First-principles data

[TASK] Sc4Te3Se (space group Cmmm): density of states N(E) averaged over approximately EF ± 0.2 eV = 0.600 states/eV per atom
[DFT (PBEsol)] V6C3N (space group R3), with the lattice vectors of Ta6C3N: density of states N(E) averaged over approximately EF ± 0.2 eV = 0.883 states/eV per atom
[DFT (PBEsol)] CoCa2O3 (space group Immm): density of states N(E) averaged over approximately EF ± 0.2 eV = 0.522 states/eV per atom, spin polarization near the Fermi level = -76.18 %, highest spin moment of any atom = 0.997 μ_B
[hybrid DFT (HSE06)] YbPd2Pt (space group P4/mmm), +1.6% biaxial strain in the (001) plane (remark: doubtful: the average over energy may be far from the value at the Fermi level itself, and can even change the other way): density of states N(E) averaged over approximately EF ± 0.2 eV = 1.100 states/eV per atom
[WC] HfZr3Ni2Ge2Si2 (space group Cm), at 5 GPa: density of states N(E) averaged over approximately EF ± 0.2 eV = 0.570 states/eV per atom
[DFT (PBEsol)] Cu2NiAl3 (space group P4mm): density of states N(E) averaged over approximately EF ± 0.2 eV = 0.169 states/eV per atom
[TM] TaTi4W5 (space group P4/mmm): density of states N(E) averaged over approximately EF ± 0.2 eV = 1.474 states/eV per atom
[hybrid DFT (HSE06)] MoCr4Hf2Ta (space group Pmmm), with the lattice vectors of TaNb2Cr4Mo: density of states N(E) averaged over approximately EF ± 0.2 eV = 0.796 states/eV per atom
[DFT (PBEsol)] Bi2ZnBa (space group I4/mmm): density of states N(E) averaged over approximately EF ± 0.2 eV = 0.189 states/eV per atom
[DFT (r2SCAN)] Co4LaSi (space group Cmmm): density of states N(E) averaged over approximately EF ± 0.2 eV = 1.041 states/eV per atom, spin polarization near the Fermi level = -49.81 %, highest spin moment of any atom = 1.369 μ_B
[DFT (r2SCAN)] Au2RuMg3 (space group P4/mmm): density of states N(E) averaged over approximately EF ± 0.2 eV = 0.480 states/eV per atom, Voigt–Reuss–Hill shear modulus = 43.39 GPa, Young's modulus (Voigt–Reuss–Hill average) = 114.5 GPa, elastic modulus C11 = 131.6 GPa, elastic modulus C12 = 99.29 GPa, elastic modulus C13 = 78.06 GPa
[DFT (PBEsol)] Mn2NbTe4 (space group C2/m): density of states N(E) averaged over approximately EF ± 0.2 eV = 0.804 states/eV per atom, spin polarization near the Fermi level = -13.02 %, highest spin moment of any atom = 3.187 μ_B